First-principles data

We ran HSE06 hybrid DFT on the S_{N}–C_{N} center in AlN (charge +1, spin 1/2, about Cs symmetry, nucleus: Al with 4 N at 1.88 to 1.90 Å, 4.76 Å from the atom with the most spin, mean of 2 alike) and found that its quadrupole coupling eQVzz/h of ²⁷Al is 2.48 MHz, its field-gradient asymmetry η is 0.33, its net spin on the atom (in its Voronoi cell) is 0.004 electrons, its net p spin on the atom (in its PAW sphere) is 0.002 electrons and its net d spin on the atom (in its PAW sphere) is 0.001 electrons. When the O_{i}–Y_{Al} center in corundum (Al2O3) (charge -1, spin 1/2, about C1 symmetry, nucleus: Al with 6 O at 1.84 to 2.04 Å, 1.9 Å from the atom with the most spin) is calculated with DD-PBE0 on HSE06 geometries (remark: this charge is never the stable one), the quadrupole coupling eQVzz/h of ²⁷Al is 5.24 MHz and the net spin on the atom (in its Voronoi cell) is -0.005 electrons.